Relaxed structures from a DFT study of an O vacancy near the interface of Al2SiO5 on GaN(0001)

They can include metastable forms and reference structures, such as a clean host or a free molecule. Learned potentials proposed many of the starting structures, and made any amorphous part.

A reaction's end (Al30Ga75H5N75O75Si15, charge +1), relaxed in HSE06:
275
Lattice="11.4785 0 0 -0.4415 11.47 0 0.5053 -0.5656 23.5528" pbc="T T T"
N 3.593 0.932 0.031
N 0.479 1.665 0.086
N 2.701 3.97 0.101
N 8.075 5.537 0.084
N 10.284 7.841 0.069
N 7.228 8.577 0.065
N 0.991 10.133 0.051
N 9.378 10.857 0.091
Ga 8.458 0.697 0.526
Ga 5.397 1.489 0.475
Ga 3.615 7.541 0.54
Ga 7.584 3.726 0.572
Ga 4.514 4.512 0.582
Ga 1.419 5.31 0.63
Ga 9.869 6.004 0.619
Ga 6.682 6.803 0.639
Ga 5.85 9.823 0.572
Ga 2.809 10.567 0.606
Ga 2.254 2.199 0.701
Ga 10.714 3.005 0.689
Ga 0.581 8.329 0.67
Ga 8.929 9.066 0.731
Ga -0.337 11.376 0.727
N 8.455 0.681 2.5
N 5.391 1.444 2.47
N 7.589 3.735 2.535
N 3.601 7.565 2.54
N 5.833 9.878 2.536
N 2.286 2.192 2.624
N 10.683 2.981 2.62
N 4.505 4.495 2.557
N 1.414 5.296 2.583
N 9.81 6.036 2.577
N 6.707 6.804 2.593
N 0.544 8.333 2.602
N 8.928 9.096 2.647
N 2.745 10.62 2.565
N -0.363 11.378 2.645
Ga 6.697 0.183 3.179
Ga 3.64 0.927 3.2
Ga 8.899 2.462 3.187
Ga 5.821 3.222 3.171
Ga 2.74 4 3.193
Ga 11.132 4.772 3.224
Ga 8.029 5.524 3.193
Ga 4.93 6.288 3.177
Ga 1.87 7.063 3.235
Ga 10.254 7.815 3.238
Ga 7.137 8.588 3.212
Ga 4.066 9.34 3.185
Ga 0.989 10.116 3.241
Ga 9.333 10.891 3.236
Ga 0.522 1.698 3.257
N 6.692 0.178 5.147
N 8.899 2.46 5.146
N 5.809 3.224 5.136
N 4.924 6.294 5.142
N 3.614 0.932 5.165
N 0.516 1.698 5.199
N 2.72 3.991 5.153
N 11.118 4.761 5.167
N 8.015 5.53 5.153
N 1.845 7.063 5.18
N 10.231 7.831 5.186
N 7.124 8.596 5.168
N 4.05 9.353 5.155
N 0.962 10.123 5.188
N 9.33 10.891 5.184
Ga 11.542 -0.085 5.818
Ga 8.447 0.69 5.809
Ga 5.372 1.449 5.795
Ga 2.288 2.212 5.805
Ga 10.664 2.978 5.79
Ga 7.574 3.739 5.766
Ga 4.484 4.513 5.767
Ga 1.407 5.272 5.792
Ga 9.787 6.034 5.775
Ga 6.68 6.81 5.786
Ga 3.616 7.569 5.798
Ga 0.524 8.338 5.813
Ga 8.884 9.101 5.804
Ga 5.804 9.865 5.806
Ga 2.73 10.619 5.816
N 10.66 2.976 7.744
N 7.569 3.742 7.721
N 4.465 4.519 7.721
N 1.4 5.275 7.739
N 9.787 6.031 7.713
N 3.605 7.57 7.75
N 11.515 -0.084 7.776
N 8.438 0.69 7.773
N 5.359 1.45 7.759
N 2.27 2.206 7.777
N 6.666 6.823 7.755
N 0.513 8.348 7.762
N 8.864 9.102 7.766
N 5.788 9.868 7.779
N 2.705 10.613 7.787
Ga 5.789 3.261 8.338
Ga 8.011 5.543 8.31
Ga 10.212 7.821 8.333
Ga 6.676 0.176 8.396
Ga 3.596 0.925 8.398
Ga 0.489 1.697 8.39
Ga 8.899 2.481 8.373
Ga 2.714 4.006 8.385
Ga 11.115 4.764 8.351
Ga 4.902 6.286 8.404
Ga 1.842 7.06 8.374
Ga 7.106 8.598 8.43
Ga 4.027 9.33 8.426
Ga 0.922 10.133 8.42
Ga 9.309 10.876 8.419
N 8.018 5.566 10.238
N 8.906 2.497 10.343
N 5.781 3.287 10.276
N 11.126 4.763 10.302
N 1.835 7.067 10.308
N 10.205 7.809 10.252
N 6.662 0.181 10.387
N 3.596 0.915 10.373
N 0.467 1.691 10.364
N 2.696 4.005 10.355
N 4.885 6.271 10.367
N 4.01 9.312 10.401
N 0.869 10.16 10.401
N 9.258 10.875 10.393
N 7.07 8.617 10.451
Ga 7.557 3.81 10.839
Ga 9.784 6.043 10.844
Ga 5.362 1.507 10.889
Ga 2.249 2.209 10.894
Ga 6.66 6.772 10.925
Ga 0.478 8.322 10.88
Ga 11.431 -0.064 11.04
Ga 8.424 0.731 10.972
Ga 10.67 3.015 10.97
Ga 4.453 4.507 11.022
Ga 1.392 5.311 10.956
Ga 8.902 9.043 11.028
Ga 5.718 9.897 10.998
Ga 2.663 10.589 11.012
Ga 3.561 7.523 11.102
H 9.237 8.834 12.526
O 5.506 1.878 12.712
O 7.574 3.837 12.687
O 9.768 5.672 12.682
O 6.806 6.399 12.704
O 0.522 8.058 12.667
O 2.236 2.026 12.757
O 2.657 10.211 12.786
O 11.004 0.364 12.91
O 8.265 1.025 12.859
O 11.105 3.155 12.862
O 4.131 4.12 12.885
O 1.206 5.428 12.856
O 3.527 7.121 12.885
O 5.259 10.305 13.202
Al 7.109 2.294 13.4
Al 0.592 1.754 13.484
Al 3.897 2.154 13.542
Al 11.131 4.841 13.462
Al 8.192 5.397 13.519
Al 2.206 6.572 13.836
Al 9.425 0.165 13.925
O 7.999 10.008 13.988
Si 3.655 10.6 13.972
Si 0.28 8.6 14.139
H 0.464 10.034 14.249
Al 6.286 6.913 14.333
O 3.94 0.654 14.366
Si 4.255 4.634 14.432
Si 6.37 10.001 14.425
O 8.026 6.868 14.701
O 8.842 4.397 14.825
O 5.543 5.442 14.854
O 10.398 8.106 14.86
O 6.03 8.511 14.853
O 1.265 7.565 15.001
Al 8.693 8.46 14.969
O 0.837 1.66 15.141
O 7.057 2.425 15.079
O 4.045 3.123 15.088
O 2.967 5.427 15.08
O 11.235 5.243 15.226
O 3.453 9.839 15.378
O 6.585 -0.362 15.516
O 9.66 0.726 15.507
Si 9.829 4.727 15.989
Al 11.521 6.855 16.32
O 8.527 9.313 16.429
Al 1.175 0.734 16.49
Si 6.722 2.534 16.592
O 0.848 10.472 16.563
Al 3.646 2.421 16.771
O 10.195 3.319 16.767
Al 2.815 5.051 16.947
O 9.707 6.072 16.927
Al 2.916 10.499 16.919
O 2.856 0.843 17.035
O 5.365 1.676 16.968
O 1.916 3.425 16.956
Al 6.244 0.014 17.138
Al 9.554 1.354 17.087
O 6.816 3.93 17.321
O 1.453 6.166 17.302
O 7.685 1.415 17.498
O 11.287 8.158 17.485
Al 0.33 3.191 17.591
O 3.887 6.538 17.629
O 4.113 3.916 17.684
O 11.453 1.354 17.81
O 6.732 6.749 17.806
Si 0.591 9.472 17.831
O 2.215 9.063 17.973
Si 8.315 9.656 17.95
O 4.385 10.736 17.968
O 6.737 10.157 18.121
Al 8.482 6.632 18.238
O 9.536 -0.319 18.274
Al 2.387 7.309 18.346
Si 5.29 6.8 18.501
Al 5.619 4.062 18.608
O 8.637 8.331 18.803
O 11.42 4.071 19.029
O 9.286 2.487 19.119
Al 5.321 9.829 19.149
O 0.083 10.338 19.066
Al 10.935 0.182 19.236
O 4.854 8.178 19.236
O 8.911 5.221 19.256
Al 7.666 1.822 19.487
Si 9.883 4.002 19.538
O 5.332 5.537 19.561
O 6.253 2.821 19.664
O 2.08 6.974 19.977
O 7.305 0.274 20.2
O 10.756 0.919 20.901
O 5.387 10.009 20.956
O 10.253 3.719 21.166
O 1.767 -0.368 21.341
O 7.872 2.321 21.309
O 1.486 2.57 21.332
O 2.337 4.743 21.302
O 9.389 7.236 21.333
O 8.047 9.757 21.343
O 4.671 2.738 21.418
O 6.314 7.511 21.352
O 2.922 9.051 21.363
Si 6.312 3.033 21.518
O 6.709 4.583 21.516
Al 5.611 5.901 21.529
O 0.35 6.05 21.477
Si 2.368 6.382 21.451
O 4.01 6.706 21.512
O 0.215 8.662 21.454
Si 6.803 10.752 21.465
Al 0.518 4.228 21.588
Al 4.594 8.449 21.57
Al 9.562 2.133 21.664
Al 7.922 8.065 21.727
Al 0.889 1.008 21.788
Al 3.095 3.246 21.806
Si 1.514 9.591 21.83
Si 10.88 7.314 21.867
H 4.029 0.357 22.566
H 8.511 4.988 22.618
H 9.881 10.213 22.627
N 7.19 -0.368 23.24
N 6.348 2.691 23.402
N 2.303 6.532 23.374
N 9.496 1.911 23.505
N 11.688 4.167 23.514
N 5.452 5.722 23.546
N 4.625 8.756 23.502

A reaction's end (Al30Ga75H5N75O75Si15, charge +1), relaxed in HSE06:
275
Lattice="11.4785 0 0 -0.4415 11.47 0 0.5053 -0.5656 23.5528" pbc="T T T"
N 3.589 0.928 0.036
N 0.474 1.667 0.078
N 2.7 3.967 0.089
N 8.074 5.544 0.079
N 10.283 7.84 0.065
N 7.233 8.6 0.061
N 0.986 10.134 0.053
N 9.377 10.867 0.09
Ga 8.457 0.706 0.535
Ga 5.385 1.498 0.494
Ga 3.624 7.531 0.545
Ga 7.573 3.736 0.576
Ga 4.515 4.513 0.574
Ga 1.411 5.3 0.618
Ga 9.87 6.004 0.614
Ga 6.691 6.819 0.634
Ga 5.844 9.824 0.581
Ga 2.807 10.561 0.607
Ga 2.25 2.198 0.698
Ga 10.707 3.006 0.681
Ga 0.581 8.328 0.663
Ga 8.937 9.073 0.731
Ga -0.336 11.38 0.729
N 8.461 0.684 2.503
N 5.392 1.447 2.477
N 7.59 3.738 2.533
N 4.509 4.494 2.548
N 3.608 7.559 2.539
N 5.839 9.88 2.541
N 2.289 2.192 2.621
N 10.686 2.98 2.614
N 1.417 5.293 2.574
N 9.817 6.036 2.571
N 6.716 6.807 2.588
N 0.552 8.332 2.595
N 8.939 9.098 2.645
N 2.749 10.619 2.566
N -0.355 11.379 2.645
Ga 6.703 0.187 3.182
Ga 3.64 0.926 3.202
Ga 8.904 2.466 3.189
Ga 5.824 3.225 3.175
Ga 2.745 3.999 3.192
Ga 11.136 4.77 3.223
Ga 8.037 5.526 3.192
Ga 4.939 6.285 3.174
Ga 1.874 7.059 3.231
Ga 10.263 7.814 3.236
Ga 7.148 8.591 3.212
Ga 4.07 9.338 3.185
Ga 0.994 10.114 3.242
Ga 9.342 10.893 3.238
Ga 0.526 1.699 3.26
N 6.705 0.183 5.144
N 8.91 2.462 5.145
N 5.82 3.224 5.135
N 8.031 5.524 5.149
N 4.936 6.288 5.135
N 3.622 0.931 5.163
N 0.527 1.696 5.204
N 2.733 3.988 5.154
N 11.128 4.76 5.165
N 1.855 7.061 5.177
N 10.247 7.829 5.183
N 7.142 8.594 5.163
N 4.06 9.351 5.151
N 0.973 10.123 5.19
N 9.347 10.892 5.182
Ga 11.555 -0.087 5.83
Ga 8.464 0.69 5.809
Ga 5.379 1.45 5.795
Ga 2.3 2.208 5.812
Ga 10.674 2.977 5.792
Ga 7.583 3.737 5.775
Ga 4.499 4.509 5.772
Ga 1.418 5.269 5.787
Ga 9.8 6.035 5.779
Ga 6.696 6.804 5.774
Ga 3.63 7.565 5.79
Ga 0.536 8.34 5.816
Ga 8.904 9.101 5.804
Ga 5.82 9.867 5.795
Ga 2.741 10.619 5.819
N 10.676 2.976 7.745
N 7.579 3.734 7.732
N 4.49 4.51 7.729
N 1.414 5.272 7.733
N 9.803 6.035 7.722
N 6.688 6.809 7.731
N 3.625 7.563 7.74
N 11.538 -0.089 7.793
N 8.467 0.689 7.763
N 5.361 1.451 7.752
N 2.287 2.199 7.788
N 0.535 8.356 7.769
N 8.898 9.102 7.76
N 5.815 9.872 7.753
N 2.724 10.614 7.792
Ga 11.13 4.761 8.349
Ga 8.025 5.537 8.316
Ga 10.237 7.825 8.349
Ga 6.696 0.189 8.381
Ga 3.615 0.919 8.415
Ga 0.501 1.697 8.398
Ga 8.915 2.475 8.381
Ga 5.803 3.242 8.366
Ga 2.733 4.005 8.377
Ga 4.931 6.283 8.391
Ga 1.859 7.058 8.36
Ga 7.131 8.587 8.395
Ga 4.063 9.329 8.404
Ga 0.95 10.136 8.443
Ga 9.326 10.874 8.435
N 8.036 5.552 10.248
N 6.686 0.218 10.323
N 8.927 2.495 10.346
N 5.791 3.249 10.318
N 2.721 4.006 10.339
N 11.144 4.762 10.302
N 1.851 7.058 10.295
N 10.25 7.814 10.278
N 3.599 0.894 10.424
N 0.48 1.698 10.369
N 4.922 6.265 10.359
N 7.112 8.582 10.354
N 4.065 9.3 10.359
N 9.285 10.873 10.419
N 0.923 10.172 10.456
Ga 9.802 6.043 10.84
Ga 2.257 2.224 10.894
Ga 7.575 3.794 10.855
Ga 1.413 5.3 10.932
Ga 6.695 6.783 10.934
Ga 0.514 8.321 10.916
Ga 8.424 0.728 10.987
Ga 5.368 1.465 10.955
Ga 10.678 3.018 10.975
Ga 4.483 4.505 11.019
Ga 3.597 7.507 11.014
Ga 8.894 9.03 11.021
Ga 5.824 9.892 10.983
Ga 2.751 10.543 10.996
Ga 11.451 -0.046 11.072
H 9.044 8.735 12.52
O 7.537 3.826 12.702
O 9.785 5.681 12.686
O 6.832 6.411 12.727
O 0.716 8.209 12.714
O 5.802 10.326 12.735
O 5.353 1.795 12.84
O 2.184 2.172 12.754
O 4.161 4.379 12.845
O 1.213 5.472 12.837
O 8.287 1.082 12.864
O 11.08 3.192 12.875
O 3.4 7.427 12.875
H 3.275 8.91 12.88
O 3.073 9.934 12.855
O 11.056 0.404 12.955
Al 7.047 2.272 13.409
Al 0.574 1.828 13.541
Al 11.154 4.869 13.458
Al 8.198 5.429 13.498
Al 3.734 1.93 13.664
Al 2.16 6.627 13.825
Al 9.444 0.207 13.964
O 8.04 10.119 14.071
Si 0.547 8.896 14.167
Si 6.346 10.052 14.205
O 3.074 0.477 14.349
Si 4.3 4.672 14.41
Al 6.387 6.992 14.377
Si 2.445 10.358 14.366
O 10.503 9.083 14.546
O 8.168 7.065 14.638
O 5.92 8.587 14.696
O 8.755 4.504 14.883
O 5.581 5.501 14.881
Al 8.848 8.686 14.873
O 3.998 3.109 15.026
O 1.096 7.521 15.021
O 7.059 2.454 15.077
O 3.009 5.495 15.075
O 0.762 1.826 15.226
O 11.232 5.233 15.234
O 6.386 -0.331 15.31
O 9.647 0.814 15.541
O 3.239 9.856 15.665
Si 9.808 4.768 15.997
Al 0.127 6.774 16.436
Al 1.121 0.796 16.511
O 8.673 9.253 16.467
Si 6.678 2.543 16.576
O 0.724 10.543 16.63
Al 3.605 2.494 16.812
O 10.169 3.374 16.789
O 5.298 1.695 16.878
O 9.772 6.126 16.934
Al 6.201 -0.027 16.979
O 1.946 3.514 17.004
Al 2.893 5.139 16.959
Al 9.509 1.423 17.123
O 2.787 0.918 17.153
Al 2.891 10.6 17.203
O 6.841 3.928 17.314
O 1.527 6.208 17.378
O 11.276 8.163 17.444
O 7.605 1.392 17.468
Al 0.331 3.228 17.579
O 4.173 3.999 17.654
O 3.927 6.652 17.674
O 11.427 1.405 17.848
O 6.768 6.801 17.765
Si 0.501 9.502 17.863
Si 8.322 9.681 17.924
O 6.73 10.144 17.95
O 2.131 9.153 18.125
O 4.421 10.852 18.069
Al 8.508 6.705 18.231
O 9.47 -0.258 18.296
Al 2.433 7.393 18.418
Si 5.354 6.917 18.513
Al 5.676 4.139 18.603
O 8.611 8.39 18.855
O 11.384 4.068 19.039
O 9.209 2.479 19.072
O 11.427 10.314 19.111
Al 10.882 0.221 19.24
O 8.891 5.24 19.214
O 4.966 8.312 19.246
Al 5.467 10.012 19.231
Al 7.584 1.746 19.426
Si 9.83 3.995 19.508
O 6.237 2.837 19.642
O 5.405 5.618 19.55
O 2.078 6.984 20.016
O 7.091 0.156 20.073
O 10.723 0.93 20.909
O 10.178 3.704 21.142
O 5.346 10.013 21.071
O 1.752 -0.374 21.331
O 7.806 2.139 21.275
O 1.462 2.568 21.313
O 2.327 4.739 21.296
O 9.378 7.269 21.329
O 8.024 9.824 21.339
O 4.649 2.693 21.406
O 6.333 7.518 21.365
O 2.916 9.033 21.383
Si 6.287 2.991 21.502
O 6.715 4.535 21.499
Al 5.653 5.898 21.522
O 0.297 6.027 21.458
Si 2.4 6.373 21.471
O 4.038 6.689 21.501
O 0.216 8.651 21.457
Si 6.752 10.777 21.502
Al 0.482 4.224 21.555
Al 4.594 8.442 21.576
Al 9.518 2.119 21.662
Al 7.925 8.116 21.719
Al 0.872 1.003 21.781
Al 3.077 3.234 21.795
Si 1.508 9.586 21.832
Si 10.87 7.308 21.861
H 4.033 0.355 22.571
H 8.517 4.992 22.613
H 9.884 10.227 22.626
N 7.183 -0.343 23.259
N 6.342 2.688 23.392
N 2.307 6.525 23.365
N 9.479 1.922 23.501
N 11.678 4.162 23.494
N 5.467 5.72 23.536
N 4.622 8.743 23.517
